Simulation summary

Crystal & Case & Functional & Remark & ΔEB(O 1s) with respect to the pristine-film O average [eV] \\
\hline
amorphous InGaZnO4 of low density (4.75 g/cm³) & O atom (of a hydroxyl; neighbours Zn at 1.94 Å (which has 4 O), Zn at 2.13 Å (3 O), In at 2.17 Å (6 O); H at 0.972 Å; 0.97 Å from the defect) at interstitial H (charge -1; as a hydroxyl; nearest metals Zn at 2.4 Å, In at 2.5 Å, Zn at 2.5 Å, Zn at 2.9 Å and Ga at 3.1 Å) & LAK ΔSCF on r2SCAN geometries & a learned potential made the glass; metals trap two of the electrons, and in HSE06 such forms are almost never as stable as charge +1; without the cell's charged background, about 0.2 eV higher per unit of positive charge & 2.19 \\